crystal, theory, remark, "distance from the Ag atom to its nearest neighbour, Se (charge +1) [Å]", Bader charge of the Ag atom (charge +1) [e], "distance from the Ag atom to its nearest neighbour, Se (charge 0) [Å]", Bader charge of the Ag atom (charge 0) [e], "distance from the Ag atom to its nearest neighbour, Se (charge -1) [Å]", Bader charge of the Ag atom (charge -1) [e]
substitutional Ag on the W site in freestanding 2H-WSe2 monolayer, HSE, "such sites, shapes and spins missed their lab check", 2.59, 0.30, 2.64, 0.32, 2.58, 0.34